DFT results

| compound | symmetry | method | average DOS within approximately ±0.4 eV of the Fermi level [states/eV per atom] | degree of spin polarisation around EF [%] | maximum local spin moment [Bohr magnetons] |
|---|---|---|---|---|---|
| Re4SeTe7 | P3m1 | rev-vdW-DF2 | 0.799 | 6.41 | 0.349 |